DFT results

Within PBE, Pb4GeSeTe4 (No. 160) is found to have a direction-averaged hole mass mh (harmonic mean) of 0.179 m₀.
Within PBEsol, Hf2ZrTiO8 (No. 111) (+0.75% [100] uniaxial strain) (remark: doubtful) is found to have a direction-averaged hole mass mh (harmonic mean) of 2.352 m₀.
Within GLLB-SC, ZrBr4 (zirconium tetrabromide) (No. 13) ((001)-plane biaxial strain: -3%) (remark: doubtful) is found to have a direction-averaged hole mass mh (harmonic mean) of 1.352 m₀.
Al2AsSb (No. 160) ((0001)-plane biaxial strain: +0.8%) was studied in PBE+D3, where its direction-averaged hole mass mh (harmonic mean) equals 0.183 m₀ and its average in-plane normal stress (+ tensile, − compressive) equals 1.002 GPa.
Within PBE, alpha-sodium carbonate (remark: doubtful) is found to have a direction-averaged hole mass mh (harmonic mean) of 2.126 m₀.
Within PBE, Sc4Ga3BN8 (No. 6) (at a pressure of 6 GPa) (remark: doubtful) is found to have a direction-averaged hole mass mh (harmonic mean) of 1.511 m₀.
LuYAl2O6 (P-3m1) was studied in TPSS, where its direction-averaged hole mass mh (harmonic mean) equals 1.173 m₀.
Within LDA, Sr2ZrHfO6 (No. 87) (remark: doubtful) is found to have a direction-averaged hole mass mh (harmonic mean) of 2.432 m₀.
TlGeI3 (No. 160) was studied in PBEsol, where its direction-averaged hole mass mh (harmonic mean) equals 0.074 m₀.
Within PBE, ScAlO3 (R3c) is found to have a direction-averaged hole mass mh (harmonic mean) of 1.144 m₀.
BiFe2AlO6 (No. 146) was studied in LDA, where its direction-averaged hole mass mh (harmonic mean) equals 1.423 m₀ and its largest local magnetic moment (spin contribution) equals 3.882 Bohr magnetons.
InGaO3 (Cm) (+3.6% biaxial strain in the (001) plane, other dimensions held) was studied in PBEsol (remark: doubtful), where its direction-averaged hole mass mh (harmonic mean) equals 0.685 m₀.